Computed values

When W₂TiMoS₈ (space group Pmm2, #25) is calculated with r2SCAN, the density of states within about 0.4 eV of the Fermi level is 0.255 states/eV per atom.
When Ni5Ge (space group C2/m) is calculated with PET-OMat-S (machine-learned potential), the shear modulus (Hill average) is 64.88 GPa, the Young's modulus (Hill average) is 174.6 GPa, the Poisson's ratio (Hill average) is 0.346, the longitudinal speed of sound in a polycrystal is 5.500 km/s, the transverse speed of sound in a polycrystal is 2.670 km/s and the elastic Debye temperature is 400.1 K.
We ran LDA on Ga on the Si site in Cu₂SiSe₃ (space group Cmc2₁, #36) (on 1 of 6 sublattice sites) (remark: doubtful: it includes the strain energy of another functional's geometry) and found that its substitution energy is -0.5 eV.
We ran r2SCAN on the neutral Ga vacancy (site 1 of 4) in Sc₂TiGa₉ (space group P4/mmm, #123) (24-atom host supercell, chemical potentials taken from the elemental phases) (remark: doubtful) and found that its defect formation energy is 0.3 eV.
When copper disulfide (space group R3̄m, #166) is calculated with r2SCAN, the lattice constant a is 3.655 Å and the lattice constant c is 13.35 Å.
When Cd₂Mg₃ZnS₆ (space group Pm, #6) is calculated with PBEsol, the mean distance from Zn to its 4 nearest neighbours is 2.366 Å and the mean distance from Mg to its 4 nearest neighbours is 2.448 Å.
When the (110) surface of Ti4VPd3 (space group P4/mmm) (6.1 Å film) is calculated with HSE06, the work function is 4.1 eV.
When LaAuGe (space group P-6m2) is calculated with N12 (remark: doubtful: it includes the strain energy of another functional's geometry), the energy of formation is -0.8 eV/atom.
We ran r2SCAN on a neutral interstitial O atom in Mg₆CrS₈ (space group Fm3̄m, #225) (30-atom host supercell, chemical potentials taken from the elemental phases) and found that its defect formation energy is -1.0 eV.
When the (10-10) surface of HfCuZn (space group P-62m) (17.5 Å film) is calculated with PET-OMAD-S (machine-learned potential), the surface energy is 2.2 J/m2.
We ran r2SCAN on FeCo₄Ir₇ (space group P2/m, #10) and found that its density of states within about 0.4 eV of the Fermi level is 1.073 states/eV per atom, its spin polarisation near the Fermi level is -13.90 %, its shear modulus (Hill average) is 132.5 GPa, its Young's modulus (Hill average) is 342.9 GPa, its largest spin moment on one atom is 3.090 μB and its energy of mixing from Fe5Ir7 and Co5Ir7 in the Cmmm structure is -5.390 meV/atom.
When the neutral Sn vacancy in TiV₅Sn₂ (space group P4̄m2, #115) (32 atoms/cell) is calculated with r2SCAN, the mean outward shift of the defect site's first shell of neighbours is -0.169 Å and the largest shift of a host atom is 0.952 Å.
When the neutral Zn vacancy (site 2 of 2) in ordered Mg₀.₃₇₅Cd₀.₃₇₅Zn₀.₂₅S (space group P4̄, #81) (32 atoms/cell) is calculated with MS2, the net spin moment of the cell is 2 μB and the largest spin moment on one atom is 0.299 μB.
When Cd on the Ag site in SrAgCuSi₂ (space group I4̄m2, #119) (on 1 of 5 sublattice sites) is calculated with r2SCAN+SOC, the density of states within about 0.4 eV of the Fermi level is 0.290 states/eV per atom.
We ran HSE06 on the (010) surface of Sn2Si3C4Ge (space group Imm2) (6.9 Å film) (remark: doubtful: it includes the strain energy of another functional's geometry) and found that its surface energy is 1.3 J/m2.
When Ca2AgN (space group Cmcm) is calculated with PET-MAD-S 1.6 (machine-learned potential), the bulk modulus is 53 GPa.
When HfWZn₄ (space group F4̄3m, #216) is calculated with WC (remark: doubtful: the average over energy may be far from the value at the Fermi level itself, and can even change the other way), the density of states within about 0.4 eV of the Fermi level is 0.659 states/eV per atom.
When the (110) surface of ZrTa2NbN4 (space group P4mm) (4.4 Å film) is calculated with HSE06, the theoretical band gap is 0.0 eV.
When PdAu₄Al (space group Amm2, #38) is calculated with PBEsol, the elastic Debye temperature is 183.3 K.
We ran r2SCAN on a neutral Pd interstitial in Pd₇SnSb₂ (space group I4/mmm, #139) (30 atoms/cell) and found that its density of states within about 0.4 eV of the Fermi level is 0.367 states/eV per atom.
We ran GAM on the (11-20) surface of K2PdNiH6 (space group P-3m1) (8.4 Å film) (remark: doubtful) and found that its work function is 2.5 eV.
We ran r2SCAN on a neutral H interstitial in RbNaTa2O6 (space group P4/mmm) (30-atom cell) and found that its largest shift of a host atom is 0.303 Å.
We ran HSE06 on the (100) surface plane of NaBeP (space group P4/nmm, #129) (film 7.5 angstroms in thickness) and found that its ionization energy is 4.0 eV.
When a neutral Al-on-Mg antisite in MgSc₂Al₉ (space group P4/mmm, #123) (48-atom host supercell, chemical potentials taken from the elemental phases) is calculated with BEEF-vdW (remark: doubtful: it includes the strain energy of another functional's geometry), the defect formation energy is 0.2 eV.